First-principles data

Crystal & System & Method & Remark & log10(k1/s⁻¹), forward step, T = 200 °C & log10(k1/s⁻¹), forward step, T = 300 °C & log10(k1/s⁻¹), forward step, T = 400 °C \\
\hline
elementary step RuF₅* → RuF₄* + F* on RuAl(100) (Al termination) with CH₃CH(CH₂)CH₃ pre-adsorbed at 2.8 per nm² & in-plane cell area 1.07 nm² & harmonic transition-state theory on optB88-vdW//rev-vdW-DF2 & the same calculation in rev-vdW-DF2 missed its lab check on clean surfaces' barriers; it may split as it lands; may be too fast, as any rise to the separated fragments isn't counted & 6.6 & 7.8 & 8.6 \\